gaseous TaCl4(OtBu), name: (tert-butoxo)tetrachlorotantalum by B2GP-PLYP-D3(BJ)//ωB97X-D3(BJ) (remark: not checked against measurements) -> vertical ionization energy 10.26 eV, adiabatic ionization energy 9.50 eV, vertical electron affinity 1.59 eV, adiabatic electron affinity 1.89 eV, anion vertical detachment energy 2.18 eV
gas-phase dissociative ionization e⁻ + InMe(SiH3) → In(SiH3) + CH3⁺ + 2 e⁻ by CCSD(T)//ωB97X-D3(BJ) (remark: not checked against measurements) -> thermochemical threshold energy at 0 K 11.00 eV
the reaction CH2CHC(O)CHC* + O* → CHCHC(O)CHC* + OH* on Ru(0001) by harmonic transition-state theory on optB88-vdW//rev-vdW-DF2 (remark: the same calculation in rev-vdW-DF2 missed its lab check on barriers) -> log10 of the forward rate constant in s⁻¹ (200 °C, per site at unit coverages) -4.3, log10 of the forward rate constant in s⁻¹ (300 °C, per site at unit coverages) -1.3, log10 of the forward rate constant in s⁻¹ (400 °C, per site at unit coverages) 0.9, log10 of the backward rate constant in s⁻¹ (300 °C, per site at unit coverages) 3.3
gas-phase reaction Li(acnac) → Li + acnac, acnac: 4-methylamino-3-penten-2-onato by a collision-limit estimate on PBE0-D3(BJ) (remark: not checked against measurements) -> log10 of an upper bound on the high-pressure rate constant in s⁻¹ (200 °C) -28.8, log10 of an upper bound on the high-pressure rate constant in s⁻¹ (300 °C) -20.8, log10 of an upper bound on the high-pressure rate constant in s⁻¹ (400 °C) -15.2
Al₃Ni in Pnma, Al antisite on the Ni site by PBEsol + dilute-defect thermodynamics with r2SCAN vibrations (remark: not checked against measurements) -> log10 of the equilibrium concentration per lattice site at 400 °C (stoichiometric crystal) -11.3, log10 of the equilibrium concentration per lattice site at 400 °C (0.2 at.% excess Al) -5.1, log10 of the equilibrium concentration per lattice site at 400 °C (0.2 at.% excess Ni) -16.0
Rh(111) (fcc)/NiSi(010) (MnP-type) contact, stacking from bottom to top, 23:5 coincidence cell, strain ≤ 0.4%, close-packed rows rotated by 3° from one crystal to the next by r²SCAN (remark: an idealized interface; a lower structure may exist) -> net Bader charge per area of the lower Rh -4.3 e/nm², net Bader charge per area of the upper NiSi 4.3 e/nm²
dissociative attachment process e + POBr → O + PBr⁻ in the gas phase by ωB97M-V//ωB97X-D3(BJ) (remark: not checked against measurements) -> thermochemical threshold energy at 0 K 5.23 eV
B-Ta₂O₅, substitutional Na on the Ta site by r²SCAN (remark: this charge state isn't settled) -> distance from the Na atom to its nearest neighbour, O (charge -4) 2.12 Å, displacement of the Na atom from the lattice site (charge -4) 0.08 Å
wurtzite AlN with Mg on 25% of the cation sites and Ta on 12.5% of the cation sites, (0001) film at -1% biaxial strain, one quasi-random Al30Mg12Ta6N48 cell, single domain by LDA (remark: not checked against measurements) -> piezoelectric constant e33 1.98 C/m², piezoelectric constant e31 -0.66 C/m², piezoelectric constant e15 -0.39 C/m², piezoelectric constant e31,f of a clamped film -1.61 C/m²
isolated neutral S–Zr atom pair, putative electronic ground state by scalar-relativistic r2SCAN -> energy of the next electron configuration found above the lowest (1.6 Å apart) 0.22 eV, energy of the next electron configuration found above the lowest (1.8 Å apart) 0.36 eV, energy of the next electron configuration found above the lowest (2 Å apart) 0.58 eV
the aqueous cleavage of the Ge-Si bond of GeH2(SiH3)-SiH3 (a cluster model of SiGe) by water (helped by NH3), 3 further explicit waters, etchant at 1 mol/L, direct path with no adduct by ωB97M-V/SMD//B3LYP-D4 (remark: this method missed its lab check) -> Gibbs energy of the reactant complex relative to the separated reactants (25 °C) 28.0 kJ/mol, Gibbs energy of the intermediate relative to the separated reactants (with the bond broken and a new group on the center, 25 °C) 142.8 kJ/mol, Gibbs energy of the second transition state relative to the separated reactants (H transfer, 25 °C) 154.4 kJ/mol, Gibbs energy of the product complex relative to the separated reactants (25 °C) 34.4 kJ/mol
a-In–Ga–Zn–O with cation ratio In:Ga:Zn = 4:2:3, Ga atom (neighbours O at 1.84, 1.87, 1.93 and 2.15 Å; H at 1.73 Å; nearest metal Ga at 3.10 Å; 1.73 Å from the defect) at an O vacancy holding one H (charge +1; as H on metal; the missing O was bonded to 2 In and 1 Ga; nearest metals Ga at 1.7 Å, In at 2.2 Å, In at 2.3 Å, Zn at 2.7 Å and Zn at 3.5 Å) by LAK on r2SCAN geometries (remark: such values missed their lab check; a learned potential made the glass) -> quadrupole coupling C_Q of ⁷¹Ga -23.3 MHz, field-gradient asymmetry η 0.77
gas-phase reaction AlHMe2 + H2O → AlMe2(OH) + H2 by PBE0-D3(BJ) (remark: not checked against measurements) -> reaction enthalpy at 298 K -123.4 kJ/mol, reaction entropy at 298 K and 1 bar -23 J/(mol K)
scission of SiFI₃* into SiI₃* and F* on the (011) face of PtSi terminated by Si (axes b < a < c) by harmonic transition-state theory on rev-vdW-DF2 (remark: this method missed its lab check on barriers; a pose with a barely broken bond is lower; the path may rise further; only an estimate, as no saddle converged; further bonds break past the saddle) -> log10 of the forward rate constant in s⁻¹ (200 °C) 11.4, log10 of the forward rate constant in s⁻¹ (300 °C) 11.6, log10 of the forward rate constant in s⁻¹ (400 °C) 11.8, log10 of the backward rate constant in s⁻¹ (300 °C, per site at unit coverages) -1.5
bare Pt(111) surface, C atom (in C9H9O3Ru; bonded to O and Ru, and to Pt of the surface; one of 2 alike) of the adsorbed product of the step Ru(dmbd)(CO)3 → C9H9O3Ru* + H* (Ru(dmbd)(CO)3 dissociates at a C-H bond of one of the diene's methyls; dmbd = 2,3-dimethylbutadiene), coverage 0.94 × 10¹⁴ cm⁻² by r2SCAN ΔSCF on r2SCAN+rVV10 geometries (remark: not checked against measurements; the program warned about the relaxation's electronic state; the product may have lower forms) -> core-level C 1s binding-energy shift (relative to C bonded to O and Ru in gaseous Ru(dmbd)(CO)3, after adding the adsorbate-free surface's work function) -1.45 eV, initial-state part of the C 1s shift (relative to C bonded to O and Ru in gaseous Ru(dmbd)(CO)3, after adding the adsorbate-free surface's work function) 1.26 eV, final-state (screening) part of the C 1s shift (relative to C bonded to O and Ru in gaseous Ru(dmbd)(CO)3, after adding the adsorbate-free surface's work function) -2.71 eV
regular network O atom close to the interface of amorphous Al₂O₃ on amorphous InGaZn₄O₇, 1.3 Å into the amorphous Al2O3 from interface 2, total charge +1, reaction: O-H → H on another O, sought towards the channel's middle by HSE06 (remark: one path at one site in one model; the reactants have a lower arrangement; not checked against measurements) -> forward barrier 0.24 eV